Pd3B (Pnma)
functional: DFT-r2SCAN
calculated band gap: 0.00 eV
measured: band gap = 0 eV (metallic, no gap)

C8H8Cl2N4 (P-1)
functional: DFT-HSE06
calculated band gap: 4.11 eV

Al3LaO6 (C2/c)
functional: DFT-HSE06
calculated band gap: 5.71 eV

CsRhPbH6 (P3m1)
functional: DFT-HSE06
calculated band gap: 2.78 eV

K3H2Br (P-3m1)
functional: r2SCAN+rVV10
calculated band gap: 4.13 eV

Bi2GaIn6 (Amm2)
functional: r2SCAN+rVV10
calculated band gap: 0.00 eV

AlNi12Co3 (P4/mmm)
functional: DFT-r2SCAN
calculated band gap: 0.00 eV

SrLi2GeO4 (P3121)
functional: DFT-HSE06
calculated band gap: 5.79 eV

Al2PmNdO6 (Imm2)
functional: DFT-r2SCAN
remark: 4f levels left out
calculated band gap: 4.31 eV

SnIn6 (R-3)
functional: DFT-r2SCAN
calculated band gap: 0.00 eV

MnKBrCl2 (P4/mmm)
functional: DFT-HSE06
calculated band gap: 5.03 eV

MgTi3N4 (Cmmm)
functional: DFT-HSE06
calculated band gap: 0.00 eV

Cs2TeI4Cl2 (I4/mmm)
functional: DFT-HSE06
calculated band gap: 1.92 eV

Ce2GeNbN5 (Cmc21)
functional: DFT-HSE06
calculated band gap: 0.00 eV

CdCu2SiTe2S2 (C2)
functional: DFT-HSE06
calculated band gap: 1.62 eV

C13H13N3OS (P21)
functional: DFT-HSE06
calculated band gap: 2.93 eV